DFT results

Experimentally, Bi2 Ge2 Te5 (trigonal, P-3m1) has a density of 7.28 g/cm³ (87 K, from X-ray cell). r2SCAN+rVV10 gives Bi2 Ge2 Te5 (P3m1) a crystallographic density Dx of 7.10 g/cm^3 and a cohesive energy Ec of 3.01 eV atom⁻¹.

DFT (PBE) gives KPt4B4 (I4/m) a crystallographic density Dx of 11.33 g/cm^3, a ΔE vs. competing phases of 4 meV atom⁻¹, a cohesive energy Ec of 5.54 eV atom⁻¹ and a D(EF) of 0.33 per eV per atom.

In experiments on CdP2 (α, Pna21), the density is 4.18 g/cm³ (single crystal, X-ray). r2SCAN+rVV10 predicts that CdP2 (cadmium diphosphide) (I4122) has a crystallographic density Dx of 4.38 g/cm^3, a ΔE vs. competing phases of 10 meV atom⁻¹ and a cohesive energy Ec of 2.97 eV atom⁻¹.

DFT (PBE) predicts that Na2BeCl4 (sodium tetrachloroberyllate) (Fd-3m) has a crystallographic density Dx of 2.12 g/cm^3, a ΔE vs. competing phases of 74 meV atom⁻¹ and a cohesive energy Ec of 3.29 eV atom⁻¹.

DFT (r2SCAN) predicts that Lu6 Mn1 Sb2 (P-62m) has a crystallographic density Dx of 9.72 g/cm^3, a ΔE vs. competing phases of -40 meV atom⁻¹, a cohesive energy Ec of 4.42 eV atom⁻¹ and a D(EF) of 0.47 per eV per atom.

DFT (PBE) gives Br1 Cl1 Hg2 Li2 O2 (Pmma) a crystallographic density Dx of 5.95 g/cm^3 and a cohesive energy Ec of 2.61 eV atom⁻¹.

DFT (r2SCAN) predicts that At4 In1 K1 (I222) has a crystallographic density Dx of 5.35 g/cm^3 and a ΔE vs. competing phases of -30 meV atom⁻¹.

r2SCAN+rVV10 predicts that Cl1 F4 Rb1 (I4/mcm) has a crystallographic density Dx of 3.02 g/cm^3, a ΔE vs. competing phases of 13 meV atom⁻¹ and a cohesive energy Ec of 2.54 eV atom⁻¹.